We ran HSEsol on Cs4Sb2IBrCl10 [P4/mmm] and found that its formation enthalpy is -1.43 eV per atom.

When SnGeC [Cmmm, no. 65] is calculated with DFT-r2SCAN, the ρ is 4.93 g cm⁻³, the formation energy ΔE_cp relative to the most competing phases is 66 meV per atom, the cohesive energy is 4.85 eV per atom and the D(E_F) is 0.01 per eV per atom.

When Ni2BeAs2 [R3m] (no spin) is calculated with r2SCAN+rVV10, the volume is 13.4 Å3/atom.

We ran DFT-r2SCAN on Te₂S₅ [P2₁2₁2₁, no. 19] and found that its magnetic moment per atom is 0.00 μB per atom.